Calculations on La2CuAgGe2 (P-6m2) with HISS yield a calculated E_g of 0.0 eV. With LDA (VWN), we obtain for V2Pd3 (I4/mmm) a calculated E_g of 0.0 eV. Calculations on Cu2SnS3 (Imm2, no. 44) (under 6 GPa) with DFT-PBEsol yield a calculated E_g of 0.0 eV. Calculations on Ga3Al3B2As8 (R3m) (on the lattice of Ga3Al3B2P8) with DFT-r2SCAN yield a calculated E_g of 0.5 eV.